Calculated properties

compound	space group	case	functional	calculated energy gap between occupied and unoccupied states [eV]
TlCuS	P4/nmm	N substituting for S, 1 in 8	LDA	0.000
Al4As3Ga2Sb3	Pm	neutral Al_{As} (site 1 of 3), 24-atom cell	LDA	0.000
rhombohedral BaBiO3	R-3	Pb substituting for Bi (site 1 of 2), 1 in 6	OFR2	0.000
ordered Hg0.5Zn0.5Se0.25Te0.75	R3m	As_{Se}, 1 in 4	vdW-DF2	0.000